Simulation summary

At the r2SCAN+U level, Tl2NiPu3O12 (P-1, no. 2) shows an electric field gradient (EFG) Vzz at thallium nuclei of -8.72 ×10²¹ V/m², an EFG asymmetry (Tl) of 0.46, an electric field gradient (EFG) Vzz at nickel nuclei of -1.49 ×10²¹ V/m², an EFG asymmetry (Ni) of 0.13, a Ni quadrupolar coupling constant CQ (absolute value) of 5.86 MHz and a highest pure quadrupole resonance frequency of nickel of 2.94 MHz.
At the r2SCAN+U level, Rb2InPuCl6 (P2_1/c, no. 14) shows a number of electrons in occupied 5f states per Pu atom of 5.2, a plutonium 5f band centre (filled states only, valence band top at zero) of -0.58 eV, a number of electrons in occupied 3p states per Cl atom of 5.5 and a chlorine 3p band centre (filled states only, valence band top at zero) of -2.73 eV.
At the DFT-r2SCAN level, GeAs2O7 (P-1, no. 2) shows a C45 of -13.1 GPa, a C46 of -6.9 GPa and a C56 of 7.3 GPa.
According to DFT-r2SCAN, Ti6C2O (P4_2/mnm, no. 136) has an average volume of titanium atoms by Bader partitioning of 12.5 Å^3, an average volume of carbon atoms by Bader partitioning of 14.7 Å^3 and an average volume of oxygen atoms by Bader partitioning of 10.2 Å^3.